r²SCAN+rVV10+SOC run on trigonal Cu4SSeTe2 (P3m1, No. 156), +3% biaxial strain in the (10-10) plane, other dimensions held finished: theoretical energy gap = 0.00 eV